Simulation summary

Crystal, Space group, Method, Remark, Enthalpy of formation [eV/atom], measured
H4SnN2F2, "C2/m, monoclinic", vdW-DF-C09, doubtful: it includes the strain energy of another functional's geometry, -1.11, -
Ba2Sr3Ta2Nb2O15, "P3m1, trigonal", vdW-DF, doubtful: it includes the strain energy of another functional's geometry, -3.24, -
Co3Pt3Ni2, "R3m, rhombohedral", r2SCAN, doubtful: it includes the strain energy of another functional's geometry, 0.01, -
NiCuAl2, P4/mmm, PBEsol, -, -0.47, -
Ti2HfCN2, P3m1, PBE, -, -1.47, -
GeSb2SeTe3, "R3m, rhombohedral", PET-OMat-S (machine-learned potential), doubtful: it includes the strain energy of another functional's geometry, -0.12, -
Hf3ZrAl12, Amm2, SevenNet-0 (machine-learned potential), -, -0.43, -
TiSiO4, "Cmmm, orthorhombic", PBE, doubtful: it includes the strain energy of another functional's geometry, -2.76, -
HfZr7C5N3, Cm, r2SCAN, -, -1.48, -
Ge3CSi4O16, "C2, monoclinic", r2SCAN, -, -2.26, -
TiSi, "Cmmm, orthorhombic", PBEsol, -, -0.62, TiSi (Pnma): formation enthalpy -39.2 kcal/mol (298 K)
Pb6SeSTe4, "Cmmm, orthorhombic", PBEsol, -, -0.40, -
BaSrSi4, "I-4m2, tetragonal", WC, doubtful: it includes the strain energy of another functional's geometry, -0.48, -
InTe, P63/mmc, PBE+D3, doubtful: it includes the strain energy of another functional's geometry, -0.33, InTe (I4/mcm): formation enthalpy -17.2 kcal/mol (298 K)
Pr2O3, "P-3m1, trigonal", r2SCAN, -, -3.79, "formation enthalpy -1820 kJ/mol, or -3.78 eV/atom (A-type (hexagonal), 298.15 K)"
Hg2ZnCdTe4, I-42m, SevenNet-l3i5 (machine-learned potential), -, -0.32, -